Computed values

[DD-RSH-CAM] luzonite-type Ga0.75Al0.25As, point defect Ca_Ga, an ordered alloy: distance from the Ca atom to its nearest neighbour, As (charge 0) = 2.75 Å, displacement of the Ca atom from the lattice site (charge 0) = 0.41 Å, distance from the Ca atom to its nearest neighbour, As (charge -1) = 2.72 Å, displacement of the Ca atom from the lattice site (charge -1) = 0.05 Å